First-principles data

MoW3Se6Te2 (space group P-6m2), neutral W_Se (site 1 of 3), 36-atom supercell by DFT-PBE (remark: doubtful: the moment doesn't fit the electron count, so bands are partly filled on this k-mesh) => M_tot per cell 0.879 μ_B, maximum spin magnetic moment on a single atom 0.607 μ_B